| Compound | Symmetry | Functional | Result |
|---|---|---|---|
| KNbS4 | No. 15 | r2SCAN+rVV10 | bulk modulus 16 GPa |
| Sr2Pd3In6 | P-62m | r2SCAN | DOS at the Fermi level 0.41 per eV per atom |
| hafnium nitride iodide | No. 166 | r2SCAN + spin-orbit coupling | VB spin splitting 0.00 meV; VB spin-splitting coefficient α 0.00 eV Å; conduction-band spin splitting Δ_c 0.00 meV; spin-splitting coefficient α for conduction electrons 0.00 eV Å |
| SrMnFeP2 | No. 119 | r2SCAN | ε″ (interband, 0.5 eV) 9.9; ε″ (interband, 0.75 eV) 12; ε″ (interband, 1 eV) 13; ε″ (interband, 1.25 eV) 9.8; ε″ (interband, 1.5 eV) 12; ε″ (interband, 2 eV) 14 |
| NaSr2IrO6 | P21/c | r2SCAN | E_form -1.95 eV atom⁻¹ |
| CaMg5Sb4 | No. 164 | r2SCAN+rVV10 | dE_g/dP -10.0 meV/GPa; theoretical hydrostatic deformation potential of the gap (dE_g/dlnV) 0.46 eV; theoretical slope of the minimum direct gap vs. ln(V/V_0) -1.32 eV; modulus of hydrostatic compression 45.9 GPa |
| CsTaS3 | P63mc | r2SCAN+rVV10 | electron effective mass m_n* (density of states) 1.9 m_0; N_c at room temperature 6.4e+19 per cm³; gap to the next-higher conduction band 1.36 eV; valence-band hole effective mass 1.2 m_0; hole DOS effective mass 1.2 m_0; effective density of states in the valence band at room temperature 3.3e+19 per cm³ |
| Y2NpO6 | P42/mnm | r2SCAN shifted to the HSE06 gap | absorption threshold for vertical transitions at α = 1 μm⁻¹ 3.83 eV; theoretical absorption edge offset above E_g 0.11 eV; absorption threshold for vertical transitions at α = 10 μm⁻¹ 4.72 eV; optical absorption coefficient for vertical transitions at a wavelength of 589 nm 0.00 per μm; ideal PCE at 0.5 μm absorber thickness (direct transitions only) 0.2 % |
| LiCoGe | No. 129 | r2SCAN | resistivity–mean free path product along the worst axis 45.6 ×10⁻¹⁶ Ω m² |
| Li3GaGeO5 | No. 33 | r2SCAN | theoretical slope of the minimum direct gap vs. ln(V/V_0) -2.43 eV; modulus of hydrostatic compression 84.2 GPa |
| Ti2CP | No. 194 | r2SCAN | elastic tensor component C11 307 GPa; elastic tensor component C12 111 GPa; elastic tensor component C13 138 GPa; elastic tensor component C33 377 GPa; elastic tensor component C44 178 GPa |
| CaGdAgS3 | No. 12 | r2SCAN | energy offset ΔE to the next same-spin valence band 0.57 eV |
| Ba2PdAu | No. 123 | r2SCAN | reflectivity for light of wavelength 450 nm 53 %; reflectivity for light of wavelength 550 nm 44 %; reflectivity for light of wavelength 633 nm 44 %; reflectivity for light of wavelength 650 nm 45 % |
| LiBaBS3 | No. 14 | r2SCAN | effective electron mass at 10° to the ab-plane normal 0.62 m_0; electron effective mass along the b axis 0.77 m_0; electron effective mass along a direction 10° from [100] 1.2 m_0 |
| Zn2Ni3O8 | No. 12 | r2SCAN+U | valence-band separation E_v1 − E_v2 0.18 eV |
| FrTe2O6 | No. 166 | r2SCAN shifted to the HSE06 gap | theoretical absorption edge offset above E_g 0.02 eV; absorption threshold for vertical transitions at α = 10 μm⁻¹ 1.88 eV; optical absorption coefficient for vertical transitions at a wavelength of 589 nm 14 per μm; ideal PCE at 0.5 μm absorber thickness (direct transitions only) 31.3 % |
| La3InSb | No. 69 | r2SCAN+rVV10 | volume per atom 32.0 Å^3/atom |
| Na2UO2(BO3) | No. 63 | r2SCAN+U | net magnetic moment μ 0.00 μ_B/atom |
| RbGd2Ag3Te5 | No. 63 | r2SCAN+rVV10 | hole effective mass along a 0.20 m_0; m*_h,∥c 0.70 m_0; hole mass along the b-axis 1.8 m_0 |
| Sr2PdAuAs2 | P-6m2 | r2SCAN | E_form -1.08 eV atom⁻¹ |
| PdAu2Sn3 | No. 167 | r2SCAN | unscreened plasma energy of the conduction electrons 6.57 eV; minimum unscreened plasma energy over polarizations 6.26 eV; lowest plasmon energy 12.13 eV; −ε_1/ε_2 at 633 nm 0.87; solar absorptance α_s (opaque) 25 %; VLT (10 nm film) 20 % |
| La4Al2O9 | No. 14 | r2SCAN | 5d-projected electron count per La site in the occupied bands 1.1; La 5d-band center vs. VBM (occupied states) -1.73 eV; 4f-projected electron count per La site in the occupied bands 0.2; La 4f-band center vs. VBM (occupied states) -0.77 eV; 3p-projected electron count per Al site in the occupied bands 0.7; Al 3p-band center vs. VBM (occupied states) -2.44 eV |
| K2RaSnPo4 | No. 121 | r2SCAN+rVV10 | in-plane (ab) electron effective mass 0.36 m_0; electron mass parallel to the c-axis 0.31 m_0 |
| Al5O3N3 | Pmm2 | r2SCAN shifted to the HSE06 gap | absorption threshold for vertical transitions at α = 1 μm⁻¹ 5.74 eV; theoretical absorption edge offset above E_g 0.70 eV; absorption threshold for vertical transitions at α = 10 μm⁻¹ 6.53 eV; optical absorption coefficient for vertical transitions at a wavelength of 589 nm 0.00 per μm; ideal PCE at 0.5 μm absorber thickness (direct transitions only) 0.0 % |